Calculated properties

PET-MAD-S 1.6 (machine-learned potential) run on GaBSb2 (space group Cm) (remark: doubtful: it relaxed to a cell whose proportions differ from the given one's by over 8%) finished: formation energy from the elements = 0.5 eV per atom
MACE-MPA-0 (machine-learned potential) run on Mn5CuSe6 (space group R-3) (remark: not the ground state) finished: formation energy from the elements = -0.4 eV per atom
MACE-MPA-0 (machine-learned potential) run on VBiK₄Cl₁₂ (space group R-3m) finished: formation energy from the elements = -1.6 eV per atom
MACE-MPA-0 (machine-learned potential) run on SrGaAl2As (space group P3m1) finished: formation energy from the elements = -0.4 eV per atom
GGA-PBE run on B2 PdLi finished: formation energy from the elements = -0.4 eV per atom
SevenNet-0+D3(BJ) (machine-learned potential) run on LaNaS₂ (space group R-3m) finished: formation energy from the elements = -2.0 eV per atom
GGA-PBE run on AuMnAs (space group P4/nmm) (remark: not the ground state) finished: formation energy from the elements = 0.1 eV per atom
GGA-PBEsol run on ZrGeO4 (space group P4/mmm) finished: formation energy from the elements = -2.2 eV per atom
PET-OMAD-S+D3(BJ) (machine-learned potential) run on Cd3ZnSe4 (space group Pc) finished: formation energy from the elements = -0.5 eV per atom
LDA+SOC run on AlBN₂ (space group C2/m) finished: formation energy from the elements = -1.0 eV per atom
TPSS run on BaSrMn2O5 (space group Pmc21), spins ferromagnetic (remark: doubtful: it includes the strain energy of another functional's geometry) finished: formation energy from the elements = -2.3 eV per atom
TPSS run on MoHfN₂ (space group P-6m2) finished: formation energy from the elements = -0.9 eV per atom